Calculated properties

Ti10CoAs5 (I422) was studied in DFT-r2SCAN, where its log moment slope with log volume equals 3.07 and its hydrostatic bulk modulus equals 146 GPa.
Within DFT-r2SCAN, the V-Ni-Rh compound V$_{2}$Ni$_{2}$Rh (C2/m) is found to have a log moment slope with log volume of 2.43 and a hydrostatic bulk modulus of 221 GPa.
Within DFT-r2SCAN, the La-Mn-In compound LaMnIn$_{5}$ (P4/mmm) is found to have a log moment slope with log volume of 0.60 and a hydrostatic bulk modulus of 54.2 GPa.
Within DFT-r2SCAN, MnGa3 (Pnma) is found to have a log moment slope with log volume of 1.68 and a hydrostatic bulk modulus of 64.5 GPa.
the Cr-Ir-Zn compound CrIr$_{2}$Zn (P4/mmm) was studied in DFT-r2SCAN, where its log moment slope with log volume equals 1.54 and its hydrostatic bulk modulus equals 232 GPa.
Cr4As3 (Cm) was studied in DFT-r2SCAN, where its log moment slope with log volume equals 0.77 and its hydrostatic bulk modulus equals 92.9 GPa.
Within DFT-r2SCAN, Fe6Ge2P (P-62m) is found to have a log moment slope with log volume of 0.99 and a hydrostatic bulk modulus of 162 GPa.
Within DFT-r2SCAN, the Nb-Co-Al compound NbCo$_{5}$Al$_{4}$ (P4/mmm) is found to have a log moment slope with log volume of 4.77 and a hydrostatic bulk modulus of 165 GPa.
Within DFT-r2SCAN, the Sc-Hf-Co compound Sc$_{3}$HfCo$_{4}$ (Pmmm) is found to have a log moment slope with log volume of 1.93 and a hydrostatic bulk modulus of 116 GPa.
Within DFT-r2SCAN, the Y-Mg compound Y$_{13}$Mg$_{2}$ (P$\bar{1}$) is found to have a log moment slope with log volume of 1.07 and a hydrostatic bulk modulus of 39.8 GPa.
the Ti-Co-Ga compound Ti$_{5}$Co$_{4}$Ga (P4/mmm) was studied in DFT-r2SCAN, where its log moment slope with log volume equals 1.54 and its hydrostatic bulk modulus equals 153 GPa.
Fe3Al2Si (P63/mmc) was studied in DFT-r2SCAN, where its log moment slope with log volume equals 1.80 and its hydrostatic bulk modulus equals 135 GPa.
the Mn-Co compound MnCo$_{3}$ (P4/mmm) was studied in DFT-r2SCAN, where its log moment slope with log volume equals 0.46 and its hydrostatic bulk modulus equals 173 GPa.
Within DFT-r2SCAN, the V-Au-Sn compound V$_{6}$AuSn (Pm$\bar{3}$) is found to have a log moment slope with log volume of 2.77 and a hydrostatic bulk modulus of 132 GPa.
the Ca-Sc-Sn compound CaScSn (P4/nmm) was studied in DFT-r2SCAN, where its log moment slope with log volume equals 0.17 and its hydrostatic bulk modulus equals 46.5 GPa.
FeIr3Al2 (P4/mmm) was studied in DFT-r2SCAN, where its log moment slope with log volume equals 0.39 and its hydrostatic bulk modulus equals 251 GPa.
Within DFT-r2SCAN, the Y-Fe-Co-Ni compound Y$_{3}$Fe$_{6}$Co$_{2}$Ni (R$\bar{3}$m) is found to have a log moment slope with log volume of 0.67 and a hydrostatic bulk modulus of 114 GPa.
the Ti-Nb-Au compound Ti$_{4}$NbAu$_{3}$ (P4/mmm) was studied in DFT-r2SCAN, where its log moment slope with log volume equals 0.95 and its hydrostatic bulk modulus equals 141 GPa.
Within DFT-r2SCAN, MoNi4Pt4 (I4/mmm) is found to have a log moment slope with log volume of 4.06 and a hydrostatic bulk modulus of 234 GPa.
the La-Rh-Bi compound La$_{6}$RhBi$_{2}$ (P$\bar{6}$2m) was studied in r²SCAN+rVV10, where its log moment slope with log volume equals 2.76 and its hydrostatic bulk modulus equals 47.1 GPa.
the Sc-Zr-Co-Rh compound ScZrCoRh (F$\bar{4}$3m) was studied in DFT-r2SCAN, where its log moment slope with log volume equals 1.37 and its hydrostatic bulk modulus equals 141 GPa.
the Ba-Ca-Pd-Ga compound BaCaPdGa (R3m) was studied in r²SCAN+rVV10, where its log moment slope with log volume equals -2.81 and its hydrostatic bulk modulus equals 19.8 GPa.
Within DFT-r2SCAN, Y5N (R-3m) is found to have a log moment slope with log volume of 0.77 and a hydrostatic bulk modulus of 53.0 GPa.
Within DFT-r2SCAN, Ba7Ru4O15Cl2 (R-3m) is found to have a log moment slope with log volume of 0.25 and a hydrostatic bulk modulus of 69.5 GPa.
Hf2CoPt (Cmcm) was studied in DFT-r2SCAN, where its log moment slope with log volume equals 1.31 and its hydrostatic bulk modulus equals 169 GPa.
Within DFT-r2SCAN, VCoIrGa (F-43m) is found to have a log moment slope with log volume of 0.24 and a hydrostatic bulk modulus of 229 GPa.
Ti2Co (I4/mmm) was studied in DFT-r2SCAN, where its log moment slope with log volume equals 2.27 and its hydrostatic bulk modulus equals 138 GPa.
Within DFT-r2SCAN, the Ti-V-In compound Ti$_{3}$VIn$_{2}$ (P$\bar{3}$m1) is found to have a log moment slope with log volume of 4.11 and a hydrostatic bulk modulus of 95.7 GPa.
Within DFT-r2SCAN, the magnesium chromium iron boride MgCrFe$_{2}$B$_{4}$ (Pmmm) is found to have a log moment slope with log volume of 1.90 and a hydrostatic bulk modulus of 162 GPa.
the magnesium manganese sulfide MgMn$_{4}$S$_{8}$ (R$\bar{3}$m) was studied in DFT-r2SCAN, where its log moment slope with log volume equals 0.41 and its hydrostatic bulk modulus equals 45.1 GPa.
the manganese arsenide Mn$_{3}$As$_{2}$ (Cmc2$_{1}$) was studied in DFT-r2SCAN, where its log moment slope with log volume equals 0.54 and its hydrostatic bulk modulus equals 60.5 GPa.
the Mn-Ga compound Mn$_{5}$Ga$_{6}$ (C2/m) was studied in DFT-r2SCAN, where its log moment slope with log volume equals 0.89 and its hydrostatic bulk modulus equals 81.5 GPa.